First-principles data

Within r2SCAN, BTh (Cmcm) is found to have a volume per atom of 20.7 Å^3/atom.